First-principles data

crystal; symmetry; method; result
BrN3Pb; P2_1/m, monoclinic; PBEsol; mean separation ⟨d⟩ between lead and its 5 closest neighbors 2.814 Å
Ba2O9PbZr3; C2, monoclinic; HSE06; "mean separation ⟨d⟩ between lead and its 5 closest neighbors 2.595 Å; mean separation ⟨d⟩ between barium and its 5 closest neighbors 2.886 Å"